formula & space group & case & theory & remark & result & experimental value \\
\hline
Hf3 S1 Se2 Te3 & - & neutral selenium on the tellurium site (SeTe) (site 3 of 3) in a sheet, 27-atom supercell & DFT (PBEsol) & doubtful & electron work function 4.79 eV & - \\
cubic Al1 As4 Ga3 & Pm-3m & - & DFT (PBE) & - & bulk modulus 75 GPa & - \\
(11-20)-oriented trigonal Mg1 O2 Zn1 surface & P3m1 & slab thickness = 9.9 Å & BLYP & - & calculated VBM–CBM gap 2.14 eV & Mg0.5Zn0.5O (alloy): band gap = 4.5 eV (film, metastable solid solution) \\
monoclinic N3 Nb2 Ta3 Zr1 & Cm & - & DFT (PBEsol) & - & E_form -1.16 eV atom⁻¹ & - \\
trigonal Mg1 O3 Zn2 & P3m1 & - & DFT (PBEsol) & - & E_form -1.86 eV atom⁻¹ & - \\
(10-10)-oriented trigonal Ga3 Li1 Na2 S3 Se3 surface & P31m & slab thickness = 11.1 Å & DFT (PBE) & doubtful: the cells may differ in a second way, such as a distortion that only some of them made, so their differences needn't come from the stated change & ⟨d_NN⟩ 2.454 Å; height difference between the highest and lowest nuclei in the film 12.59 Å; separation of the closest pair of atoms 2.321 Å & - \\
cubic Mg3 Te4 Zn1 & P-43m & aluminum dopant on a magnesium site (AlMg), 1/12 substitution & AM05 & doubtful & net spin magnetic moment per cell 0.250 Bohr magnetons; largest local magnetic moment (spin contribution) 0.028 Bohr magnetons & - \\
monoclinic Mo2 S2 Se1 Te1 & Pm & 2D sheet, 2 layers thick & r2SCAN+rVV10 & doubtful & electron effective mass m* 0.64 m_0 & - \\
rhombohedral Se1 Te1 W1 & R3m & 2D sheet, 3 layers thick & PBE+D3(BJ) & - & cleavage energy 0.67 J/m^2 & - \\
Nb & Im-3m & (111) surface, 5.7 Å film & DFT (PBEsol) & - & surface energy per unit area 2.63 J/m^2 & Nb (Im-3m): mean surface energy = 2.1 J/m² (high temperature, printed temperature unit doubtful) \\
(001)-oriented MnP-type NiSi surface & Pnma & slab thickness = 8.4 Å & DFT (r2SCAN) & doubtful: it includes the strain energy of another functional's geometry & surface energy per unit area 1.99 J/m^2 & - \\
rhombohedral Au1 Fe1 Se2 & R3m & - & SevenNet-0 (machine-learned potential) & - & G_VRH 10.33 GPa; VRH Young's modulus 28.30 GPa; c11 48.78 GPa; c12 25.42 GPa; c13 28.43 GPa; c33 67.06 GPa & - \\
orthorhombic Pd1 S1 Te1 & Pca21 & - & DFT (PBEsol) & - & D_calc 6.873 g/cc; ⟨d_NN⟩ 2.401 Å; cell parameter a 6.010 Å; cell length b 5.909 Å; unit-cell parameter c 7.240 Å; mean separation ⟨d⟩ between tellurium and its 3 closest neighbors 2.560 Å & - \\
SiGe & Cmc21 & - & DFT (PBE) & doubtful & mixing enthalpy (reference states: Ge and Si, both in space group P63/mmc) 31.47 meV/atom & - \\
(10-10)-oriented hexagonal Mg2 Sn1 surface & P-62m & slab thickness = 19.4 Å & DFT-LDA & - & calculated VBM–CBM gap 0.00 eV & bulk Mg2 Sn1 (antifluorite, Fm-3m): band gap = 0.21 eV (298 K) \\
A-type Lu2O3 & P-3m1 & (0001) surface, 5.8 Å film & PET-OMat-S+D3(BJ) (machine-learned potential) & - & surface energy per unit area 1.07 J/m^2 & - \\